In experiments on GeSe2 (phase not stated), the formation enthalpy is -90 kJ/mol (298 K). According to HSE06+D3, GeSe2 (P-3m1) has a formation enthalpy of -0.2 eV atom⁻¹.

At the r²SCAN level, Ag2GeO3 (Cmc21) shows a formation enthalpy of -0.9 eV atom⁻¹.

At the r²SCAN+rVV10 level, Ti4ZnBi2 (I4/mcm) shows a formation enthalpy of -0.3 eV atom⁻¹.

At the r²SCAN level, Pt3Si4 (C2/m) shows a formation enthalpy of -0.5 eV atom⁻¹.

According to r²SCAN, CdGeO3 ilmenite (R-3) has a formation enthalpy of -1.6 eV atom⁻¹.

At the r²SCAN level, ζ-Ta4C3 shows a formation enthalpy of -0.7 eV atom⁻¹.

According to r²SCAN, SrCu4P3 (P4/mmm) has a formation enthalpy of -0.5 eV atom⁻¹.

According to r²SCAN+U, Ag2Cu2O3 (I41/amd) has a formation enthalpy of -0.6 eV atom⁻¹.

At the r²SCAN level, NbPd5Ag2 (I4/mmm) shows a formation enthalpy of -0.3 eV atom⁻¹.

At the r²SCAN+rVV10 level, double perovskite Sr2CaMoO6 shows a formation enthalpy of -3.0 eV atom⁻¹.

At the r²SCAN level, GaSnBi (I4mm) shows a formation enthalpy of 0.2 eV atom⁻¹.

According to r²SCAN, CoIn2Ga6 (Fm-3m) has a formation enthalpy of 0.1 eV atom⁻¹.